Simulation summary

DD-r2SCAN predicts that interstitial N (Nᵢ) in C (Fd-3m) (net spin 1 μB at charge 0 and 0 μB at charge -1) has a ΔQ in the one-dimensional configuration coordinate diagram (0/-1) of 0.24 amu^½ Å and a largest shift in atomic position between the relaxed 0 and -1 charge states of 0.02 Å.
DD-r2SCAN gives Na on Al's site in alpha-Al2O3 (R-3c) (net spin 3 μB at charge +1 and 2 μB at charge 0) (remark: the spin is unsure) a ΔQ in the one-dimensional configuration coordinate diagram (+1/0) of 1.54 amu^½ Å and a largest shift in atomic position between the relaxed +1 and 0 charge states of 0.15 Å.
DD-r2SCAN gives C on S's site in 2H-WS2 (P63/mmc) (net spin 1 μB at charge -1 and 0 μB at charge -2) (remark: an unsure charge correction) a ΔQ in the one-dimensional configuration coordinate diagram (-1/-2) of 1.42 amu^½ Å and a largest shift in atomic position between the relaxed -1 and -2 charge states of 0.05 Å.
DFT-r2SCAN gives Ge on the Zn site (Ge_Zn) in zinc blende ZnS (F-43m) (net spin 0 μB at charge +2 and 1 μB at charge +1) a ΔQ in the one-dimensional configuration coordinate diagram (+2/+1) of 2.41 amu^½ Å and a largest shift in atomic position between the relaxed +2 and +1 charge states of 0.16 Å.
DFT-r2SCAN predicts that Tc on the Si site (Tc_Si) in beta-Si₃N₄ (net spin 0 μB at charge -1 and 1 μB at charge -2) has a ΔQ in the one-dimensional configuration coordinate diagram (-1/-2) of 2.40 amu^½ Å and a largest shift in atomic position between the relaxed -1 and -2 charge states of 0.23 Å.
DFT-HSE06 gives C on O's site next to interstitial H in HfZrO4 (Pc) (on the O site with 1 Hf + 2 Zr neighbours at a mean 2.11 Å, net spin 0 μB at charge +3 and 1 μB at charge +2, in a metastable form at charge +2) (remark: it has rearranged away from the named sites; one charge is never the lowest (negative U)) a ΔQ in the one-dimensional configuration coordinate diagram (+3/+2) of 4.10 amu^½ Å and a largest shift in atomic position between the relaxed +3 and +2 charge states of 0.44 Å.
DD-r2SCAN gives Ti on the In site (Ti_In) in zinc blende InP (F-43m) (net spin 0 μB at charge +1 and 1 μB at charge 0) a ΔQ in the one-dimensional configuration coordinate diagram (+1/0) of 1.46 amu^½ Å and a largest shift in atomic position between the relaxed +1 and 0 charge states of 0.06 Å.
DFT-r2SCAN predicts that Ta on the Al site (Ta_Al) in wurtzite AlN (net spin 0 μB at charge +2 and 1 μB at charge +1) has a ΔQ in the one-dimensional configuration coordinate diagram (+2/+1) of 1.94 amu^½ Å and a largest shift in atomic position between the relaxed +2 and +1 charge states of 0.12 Å.
DFT-HSE06 gives the As–N complex (As_N–Nᵢ) in hexagonal GaN (net spin 1 μB at charge +2 and 0 μB at charge +1) (remark: it has rearranged away from the named sites; one charge is never the lowest (negative U); the pair isn't bound at some charges) a ΔQ in the one-dimensional configuration coordinate diagram (+2/+1) of 1.97 amu^½ Å and a largest shift in atomic position between the relaxed +2 and +1 charge states of 0.13 Å.
DFT-HSE06 gives the N–C complex (N_Si–Cᵢ) in diamond cubic Si (Fd-3m) (net spin 0 μB at charge +1 and 1 μB at charge 0) a ΔQ in the one-dimensional configuration coordinate diagram (+1/0) of 1.77 amu^½ Å and a largest shift in atomic position between the relaxed +1 and 0 charge states of 0.31 Å.
DD-r2SCAN gives Se on the O site (Se_O) in baddeleyite (ZrO₂) (on the O site with 3 Zr neighbours at a mean 2.09 Å, net spin 0 μB at charge +8 and 1 μB at charge +7) (remark: it has rearranged away from the named sites; one charge is never the lowest (negative U); an unsure charge correction) a ΔQ in the one-dimensional configuration coordinate diagram (+8/+7) of 5.05 amu^½ Å and a largest shift in atomic position between the relaxed +8 and +7 charge states of 0.60 Å.
HISS gives the vacancy–H complex (V_Si–Hᵢ) in low quartz (SiO₂) (net spin 0 μB at charge -1 and 1 μB at charge -2) (remark: one charge is never the lowest (negative U)) a ΔQ in the one-dimensional configuration coordinate diagram (-1/-2) of 7.17 amu^½ Å and a largest shift in atomic position between the relaxed -1 and -2 charge states of 1.11 Å.